Calculations on a gold-for-boron substitution in c-BP with DD-RSH-CAM yield a distance between Au and its nearest neighbor P in the +2 charge state of 2.25 Å, an Au off-site displacement, q = +2 of 0.22 Å, a distance between Au and its nearest neighbor P in the +1 charge state of 2.25 Å, an Au off-site displacement, q = +1 of 0.18 Å, a distance between Au and its nearest neighbor P in the 0 charge state of 2.25 Å and an Au off-site displacement, q = 0 of 0.13 Å.
With r2SCAN, we obtain for a gold-for-aluminum substitution in ordered In<sub>0.25</sub>Al<sub>0.75</sub>P in P-43m, #215 (an ordered alloy) a distance between Au and its nearest neighbor P in the +2 charge state of 2.41 Å, an Au off-site displacement, q = +2 of 0.06 Å, a distance between Au and its nearest neighbor P in the +1 charge state of 2.42 Å, an Au off-site displacement, q = +1 of 0.07 Å, a distance between Au and its nearest neighbor P in the -1 charge state of 2.45 Å and an Au off-site displacement, q = -1 of 0.00 Å.